Calculated properties

formula	symmetry	method	remark	result
K$_{3}$Ag$_{3}$Bi$_{2}$ intermetallic	R$\bar{3}$m	r²SCAN-L	doubtful	hole mass (harmonic mean over directions) 0.577 m_e
cesium silver oxide (Cs$_{3}$AgO)	P6$_{3}$/mmc	PBEsol	-	electron effective mass 0.60 electron masses
Al$_{2}$GaBSb$_{4}$	Pmm2	WC	-	volume 25.8 Å³ per atom
aluminium thiophosphate (AlPS$_{4}$)	P222	r²SCAN+D3(BJ)	-	formation energy -0.74 eV per atom